formula, symmetry, case, functional, result
tetragonal Ti4AgIn3, I4/mmm, -, r²SCAN, "ε″ (interband, 0.5 eV) 27; ε″ (interband, 0.75 eV) 43; ε″ (interband, 1 eV) 41; ε″ (interband, 1.25 eV) 28; ε″ (interband, 1.5 eV) 24; ε″ (interband, 2 eV) 19"
Tl3DySb2S6, C2/m, 121Sb Mössbauer spectrum, r²SCAN+rVV10, Sb isomer shift δ (vs. InSb) -8.53 mm/s; antimony nuclear quadrupole coupling e²Qq 0.35 mm/s; electric field gradient V_zz at Sb -0.80 ×10²¹ V/m²; η_Q(Sb) 0.10
monoclinic Mn2(SO4)3, P21/c, -, r²SCAN+U, elastic modulus c44 31.6 GPa; elastic modulus c55 28.5 GPa; elastic modulus c66 46.0 GPa; elastic modulus c15 5.6 GPa; elastic modulus c25 2.3 GPa; elastic modulus c35 13.8 GPa
monoclinic CuCrZrS4, P2, -, r²SCAN, calculated lowest direct bandgap 1.01 eV